Computed values

| Compound | Symmetry | Case | Functional | Remark | Electron affinity [eV] | measured |
|---|---|---|---|---|---|---|
| alpha-Bi₂Se₃ | - | isolated sheet, 1 layer | PBE+D3 | - | 4.99 | - |
| Ca3NAs | Pnma | (001) surface, 6.6 Å film | HSE06@PBE | - | 1.49 | - |
| Zn₃MgO₄ | No. 156 | (11-20) surface, 4.9 Å film | DFT (PBEsol) | - | 3.94 | - |
| Ga₃As₂Sb | No. 156 | (11-20) surface, 4.1 Å film | vdW-DF-cx | - | 3.88 | - |
| chalcopyrite-type CuPN₂ | - | (110) surface, 7.7 Å film | PBE+D3(BJ) | - | 4.15 | - |
| beta-Si₃N₄ | No. 176 | (0001) surface, 7.3 Å film | BLYP | - | 3.58 | Si3N4 (amorphous): electron affinity = 2 eV |
| AuTlI4 | P21/c | sheet, 2 layers | DFT (LDA) | - | 5.61 | - |
| GeO₂ | - | (0001)-oriented film, about 10 Å thick | DFT (PBEsol) | - | 5.06 | - |
| Sn2Ge2SeS7 | - | sheet | PBE+D3+SOC | doubtful | 5.49 | - |
| Sn2GeSi | P3m1 | (11-20) surface, 8.4 Å film, hydrogen-capped | DFT (r2SCAN) | - | 3.52 | - |
| 4H-Ge | - | (0001) surface, 13.3 Å film, hydrogen-capped | PW91 | - | 4.37 | - |
| NbGaO₄ | No. 12 | (001) surface, 18.9 Å film | DFT (PBEsol) | - | 3.60 | - |
| tetragonal SrC₂ | No. 139 | (110) surface, 14.6 Å film | DFT (r2SCAN) | - | 2.83 | - |
| SnPS₃ | No. 148 | isolated sheet, 1 layer | rev-vdW-DF2 | - | 4.27 | - |
| InGaSe2 | R3m | sheet, 4 layers | rVV10 | doubtful | 4.91 | - |
| MgZnO2 | C2/m | (010) surface, 6.0 Å film | DFT (r2SCAN) | - | 3.51 | - |